intermetallic PdAu₄In₂(221) (#65), top layer PdAu₄In₂, then PdAu₄In₂ / DFT-r2SCAN / WF 4.7 eV
Ba₆Sn₂NF(111) (#225), top layer half a layer of F, then Ba₃Sn / r2SCAN+rVV10 / shift of the outer F atoms toward the vacuum, relative to the slab midplane -0.35 angstrom
In7AlAs8 (F-43m), Ce on In's site, site 4a at 0 0 0 / r2SCAN+rVV10 with HSE06 band edges / emission bandwidth at 300 K for electron capture by a center of charge +1 0.24 eV
TiW (Pmmn), (011) surface, ending in TiW over 2 W / DFT-r2SCAN / WF 3.9 eV
Al₄SiO₈ (#12), F_{O} defect, Wyckoff position 4i (0.16, 0, 0.21), at the chemical potential limit that most favours the defect / r2SCAN with HSE06 band edges / formation energy for E_F in the middle of the band gap 0.39 eV
strontium copper silicide Sr₂CuSi (#160) / r2SCAN+rVV10 / calculated band gap energy E_g of the free-standing monolayer 0.00 eV
SiSe₂ (#140), V_{Se} defect / DD-RSH-CAM / charge-state transition level (0/-1) referenced to the VBM 3.03 eV / charge-state transition level (0/-1) under the CBM 0.26 eV
Y2O3, Ti migration by the interstitial mechanism, bixbyite, charge +2, unpaired electrons: 2 / DFT-HSE06 (remark: this method missed its lab check) / migration energy E_m for 3D transport 2.07 eV
Ag₂CdSnSe₂S₂(101) (#42), top layer S, then CdSn, from the bulk band edges / DFT-HSE06 / ionization potential (IP) 7.3 eV
barium strontium tin selenide BaSrSnSe₄ (#40), (100)-oriented surface, top layer half a layer of Ba, then Se / r2SCAN+rVV10 / specific surface energy 0.5 J m-2
alpha-Ga₂O₃, thulium substituting for gallium / r2SCAN with HSE06 band edges / ZPL energy for electron capture by the +1 charge state 3.85 eV / relaxation energy for electron capture in charge state +1 1.28 eV / average vibrational quantum for electron capture by a centre of charge +1 53 meV / S (Huang–Rhys, lower bound) for e⁻ capture at q = +1 24.1 / classical barrier for nonradiative electron capture in the +1 charge state 1.29 eV / PL band maximum ħω_max for radiative capture of a CBM electron in charge state +1 2.57 eV
magnesium indium aluminum telluride MgInAlTe₄ (#82), N_{Te} defect, at the allowed chemical potentials that minimize its formation energy / r2SCAN+rVV10 with HSE06 band edges (remark: further charges may be stable) / formation energy for E_F in the middle of the band gap 3.28 eV